First-principles data

TASK predicts that carbon substituting for oxygen together with added hydrogen near the amorphous HfO2/amorphous In2O3 interface (z = 2.3 Å into amorphous In2O3, with z = 0 at interface 1) (remark: one site in one model; one charge is only metastable; a nearby site is lower; a lower state of another sort isn't counted; includes a wider rearrangement of the stack; an unsure charge correction; the same calculation in HSE06 missed its lab check) has a transition level above valence band of amorphous In2O3 (+5/+4) of 3.70 eV.